* rhombohedral Al1 Cr2 Nb1 Se6 (space group R3, #146), +0.75% biaxial strain in the (0001) plane: revPBE magnetization M 0.40 Bohr magnetons per atom